Formula & Space group & Theory & Result \\
\hline
Mg$_2$GaPN$_4$ & Pmn2$_1$ & r2SCAN meta-GGA & max. EO coefficient r$_{ij}$ 0.53 pm/V; maximum electro-optic figure of merit n³r 5.27 pm/V; maximum electro-optic figure of merit n³r/ε (ε along the field) 0.58 pm/V \\
Ca2AlRhO5 & Cmc21 & r2SCAN meta-GGA & max. EO coefficient r$_{ij}$ 1.71 pm/V; maximum electro-optic figure of merit n³r 13.8 pm/V; maximum electro-optic figure of merit n³r/ε (ε along the field) 1.11 pm/V \\
RhTaO4 & I41md & r2SCAN meta-GGA & max. EO coefficient r$_{ij}$ 2.74 pm/V; maximum electro-optic figure of merit n³r 55.5 pm/V; maximum electro-optic figure of merit n³r/ε (ε along the field) 2.82 pm/V \\
Cs$_3$BiO$_3$ & P2$_1$3 & r2SCAN and r2SCAN+rVV10 & max. EO coefficient r$_{ij}$ 0.27 pm/V; maximum electro-optic figure of merit n³r 1.66 pm/V; maximum electro-optic figure of merit n³r/ε (ε along the field) 0.20 pm/V; refractive index 1.84 \\
α-ZnP$_2$ & - & r2SCAN meta-GGA & max. EO coefficient r$_{ij}$ 0.02 pm/V; maximum electro-optic figure of merit n³r 0.63 pm/V; maximum electro-optic figure of merit n³r/ε (ε along the field) 0.06 pm/V \\
Ba$_2$Se$_3$S & P1 & r2SCAN and r2SCAN+rVV10 & max. EO coefficient r$_{ij}$ 1.61 pm/V; maximum electro-optic figure of merit n³r 26.1 pm/V; maximum electro-optic figure of merit n³r/ε (ε along the field) 2.54 pm/V \\
Sr$_2$MgAsP & Cmc2$_1$ & r2SCAN and r2SCAN+rVV10 & max. EO coefficient r$_{ij}$ 1.65 pm/V; maximum electro-optic figure of merit n³r 32.6 pm/V; maximum electro-optic figure of merit n³r/ε (ε along the field) 2.41 pm/V \\
SrAg$_2$SnS$_4$ & I222 & r2SCAN meta-GGA & max. EO coefficient r$_{ij}$ 3.47 pm/V; maximum electro-optic figure of merit n³r 52.6 pm/V; maximum electro-optic figure of merit n³r/ε (ε along the field) 3.77 pm/V \\